DFT results

intermetallic Ba₂MgZn₃Ga₄ [P-4m2] was studied in DFT-r2SCAN, where its number of 4p electrons per gallium atom in filled states equals 3.0 and its band center ε_4p − E_F of occupied Ga states equals -1.93 eV.

Within DFT-r2SCAN, intermetallic Hf₄Co₃Ir [R-3m] is found to have a maximum ρλ over the transport axes of 20.3 ×10⁻¹⁶ Ω m² and a transport spin polarization P_t of 37 %.

Within r2SCAN+U shifted to the HSE06 gap, MgFeVP₄O₁₄ [P1] is found to have a refractive index n (λ → ∞) of 1.66, a high-frequency relative permittivity of 2.76, a RI at 589 nm of 1.69, a static electronic birefringence of 0.054, a 589 nm birefringence of 0.059 and an Abbe coefficient of 26.

CsNaMnS₃ (cesium sodium manganese sulfide) [Cmcm] was studied in r2SCAN+rVV10, where its transport spin polarization P_t equals 100 %.

Na₃Ca₃AlP₄ (sodium calcium aluminum phosphide) [P6₃mc] was studied in DFT-r2SCAN, where its average Bader volume of Na equals 10.7 Å3, its average Bader volume of Ca equals 14.6 Å3, its average Bader volume of Al equals 6.0 Å3 and its average Bader volume of P equals 43.1 Å3.

BaGaPaO5 [C2/c] was studied in DFT-r2SCAN, where its number of 6d electrons per protactinium atom in filled states equals 1.6, its protactinium 6d band centre (filled states only, valence band top at zero) equals -2.70 eV, its number of 5f electrons per protactinium atom in filled states equals 1.5, its protactinium 5f band centre (filled states only, valence band top at zero) equals -1.52 eV, its number of 2p electrons per oxygen atom in filled states equals 4.8 and its oxygen 2p band centre (filled states only, valence band top at zero) equals -1.67 eV.

intermetallic Pd₆CuZn [P4/mmm] was studied in DFT-r2SCAN, where its free-carrier plasma energy without interband screening equals 6.25 eV, its −ε′/ε″ (633 nm) equals 0.63, its percentage of solar radiation absorbed by an opaque slab equals 28 %, its luminous transmittance of a 10 nm thick film equals 24 %, its bandwidth of hyperbolic dispersion equals 0.00 eV and its mean imaginary dielectric constant ε₂ due to interband transitions at wavelengths of 800 to 2500 nm equals 34.

intermetallic ScRuGa [P-62m] was studied in DFT-r2SCAN, where its L* (CIELAB colour) equals 78, its a* coordinate in CIELAB color space equals 5, its CIELAB b* equals 5 and its metric chroma C*_ab equals 7.

Within DFT-HSE06, Ba₂Pt₅Si (barium platinum silicide) [I4mm] is found to have a calculated band gap of 0.00 eV.

Within DFT-r2SCAN, intermetallic Nb₂FePt [P4/mmm] is found to have an interband ε_2 at 3 eV of 19 and an interband ε_2 at 5 eV of 12.

Within r2SCAN+rVV10, C₁₆H₁₄N₃O₄Re [P2₁] is found to have a formation energy relative to the convex hull of 240 meV atom⁻¹, a cohesive energy of the solid of 5.19 eV/atom, a crystal density of 2.05 g cm⁻³ and a ΔE_f with SOC of -0.192 eV/atom.

Within DFT-r2SCAN, intermetallic BaIn₂GaSn [Imm2] is found to have a free-carrier plasma energy without interband screening of 4.62 eV, a minimum unscreened plasma energy over polarizations of 1.92 eV, a lowest plasmon energy of 10.92 eV, a percentage of solar radiation absorbed by an opaque slab of 38 %, a luminous transmittance of a 10 nm thick film of 17 % and a bandwidth of hyperbolic dispersion of 0.53 eV.

Within DFT-r2SCAN, Sc₃Sb₂S [P-3m1] is found to have an absorption cross section per particle volume (C_abs/V) for a small sphere immersed in water, 400 to 700 nm of 16 μm²/μm³ and an absorption cross section per particle volume (C_abs/V) for a small sphere immersed in water, 700 to 1350 nm of 7.0 μm²/μm³.

Within DFT-r2SCAN, WMo [Fd-3m] is found to have a N_5d(E_F) of W in states/(eV·W atom) of 0.42 and a N_4d(E_F) of Mo in states/(eV·Mo atom) of 0.44.

Within r2SCAN+rVV10, Tl₃Pb₂NpS₆ (thallium lead neptunium sulfide) [C2/m] is found to have a hole effective mass along the b axis of 3.1 m0, a hole effective mass at 9° from the a axis of 3.5 m0 and a valence-band hole effective mass at an angle of 9° to the reciprocal axis c* of 5.1 m0.

Within DFT-r2SCAN, intermetallic ScCoRuIn [F-43m] is found to have a magnetic moment of 0.00 μB per atom.